Simulation summary

At the r2SCAN+SOC level, the (11-20) Sn<sub>2</sub>Zn<sub>2</sub>LaMg<sub>2</sub> surface (R-3m) (thickness t = 4.7 Å) (remark: doubtful: it includes the strain energy of another functional's geometry) shows a surface energy of 0.67 J/m2.
According to OFR2, the (110) CuPdHf surface (P4/mmm) (thickness t = 9.5 Å) (remark: doubtful: it includes the strain energy of another functional's geometry) has a surface energy of 1.72 J/m2.
According to r2SCAN, ZrHf<sub>5</sub>C<sub>3</sub>N<sub>3</sub> (P3m1) has a density of states within about 0.4 eV of the Fermi level of 0.210 states/eV per atom.
At the r2SCAN+rVV10 level, Ni15PdPt16 (I4/mmm) shows a density of states within about 0.4 eV of the Fermi level of 1.038 states/eV per atom, a spin polarisation near the Fermi level of -57.03 % and a largest spin moment on one atom of 0.996 μB.
According to MVS, a (001) film of Pt<sub>2</sub>Fe<sub>3</sub> (around 9 Å thick, {100} surface in the parent cubic setting, substitutional Ru on the outermost Fe sites) (remark: doubtful) has a work function of 4.71 eV.
According to HSE06, TaNbCo2 (P21/m) has a calculated band gap of 0.00 eV.
According to mBEEF, a neutral cesium-site vacancy (VCs) (site 1 of 2) in ThBaCs<sub>2</sub>S<sub>4</sub> (P2/m) (cell size N<sub>atoms</sub> = 32) (remark: doubtful) has a net spin moment of the cell of 0.497 μB and a largest spin moment on one atom of 0.029 μB.
At the HSE06 level, a neutral Ga interstitial in Sr4Zn3Ga (Pmm2) (32-atom cell, from the pure elements) (remark: doubtful: it includes the strain energy of another functional's geometry) shows a formation energy of 0.27 eV.
According to r2SCAN, a neutral aluminum-on-hafnium antisite (AlHf) in Al<sub>3</sub>Zr<sub>2</sub>Hf<sub>2</sub> (Cmmm) (28-atom supercell, elemental reference states) has a formation energy of 0.63 eV.
At the SG4 level, indium substituting for zinc (InZn) (next to 12 Zn) in Zn<sub>7</sub>Ta (Fm-3m) (1 of 28 replaced) shows a density of states within about 0.4 eV of the Fermi level of 0.334 states/eV per atom.
At the HSE06 level, the (001) surface of V3Mo3Al (P-1) (11.4 Å film) shows a density of states within about 0.2 eV of the Fermi level of 0.658 states/eV per atom.
According to PET-OMat-S (machine-learned potential), a neutral scandium-on-thallium antisite (ScTl) in TlScNa<sub>2</sub>Cl<sub>6</sub> (R3) (40-atom supercell, elemental reference states) has a formation energy of 0.42 eV.
At the LDA level, tantalum substituting for hafnium (TaHf) in a sheet of Zr<sub>2</sub>HfS<sub>6</sub> (1 of 4 replaced) (remark: doubtful) shows a work function of 5.57 eV.
According to HSE06, the (100) Cu<sub>3</sub>Ni<sub>4</sub> surface (I4/mmm) (thickness t = 4.9 Å) has a net magnetic moment of 0.55 μB/atom.
According to PBEsol, a neutral gallium-site vacancy (VGa) (7-fold site) in Ga<sub>2</sub>Ba<sub>4</sub>O (P2<sub>1</sub>/m) (cell size N<sub>atoms</sub> = 28) has a density of states within about 0.4 eV of the Fermi level of 0.822 states/eV per atom.
According to vdW-DF3-opt2, mercury substituting for gallium (HgGa) in Al<sub>3</sub>GaAs<sub>2</sub>Sb<sub>2</sub> (P3m1) (1 of 4 replaced) (remark: doubtful: it includes the strain energy of another functional's geometry) has a substitution energy of 1.01 eV.
According to HSEsol, Rh<sub>3</sub>Ru<sub>3</sub>Ta<sub>2</sub> (Pm) has a density of states within about 0.4 eV of the Fermi level of 0.595 states/eV per atom and an energy of mixing from TaRh3 and TaRu3 in the P63/mmc structure of -28.56 meV/atom.
At the PBEsol level, gallium substituting for silicon (GaSi) in Rh<sub>2</sub>PuSi<sub>2</sub> (I4/mmm) (1 of 10 replaced) (remark: not the ground state) shows a density of states within about 0.4 eV of the Fermi level of 1.571 states/eV per atom, a spin polarisation near the Fermi level of 71.77 %, a net spin moment of the cell of 26.81 μB and a largest spin moment on one atom of 4.869 μB.
At the HSE06 level, Mo<sub>4</sub>Zr<sub>4</sub>Si<sub>3</sub>Ge (Pm) shows a density of states within about 0.4 eV of the Fermi level of 0.349 states/eV per atom.
According to r2SCAN, a neutral tantalum-on-niobium antisite (TaNb) in Mo<sub>3</sub>NbTa<sub>4</sub> (Pmmm) (cell size N<sub>atoms</sub> = 32) has a density of states within about 0.4 eV of the Fermi level of 0.912 states/eV per atom.
According to r2SCAN+D3(BJ), a neutral selenium-site vacancy (VSe) (site 8 of 8) in Pt<sub>5</sub>SSe<sub>8</sub>Te (P3m1) (45-atom supercell, elemental reference states) has a formation energy of 1.61 eV.
According to optPBE-vdW, RhCoW<sub>2</sub> (P1) has a density of states within about 0.4 eV of the Fermi level of 0.840 states/eV per atom.
At the r2SCAN level, the (0001) In<sub>2</sub>Pd<sub>2</sub>Sc surface (P-3m1) (thickness t = 16.4 Å) shows a surface energy of 1.05 J/m2.
According to LDA, bismuth substituting for niobium (BiNb) in NbS (P-3m1) (1 of 18 replaced) has a density of states within about 0.4 eV of the Fermi level of 0.613 states/eV per atom.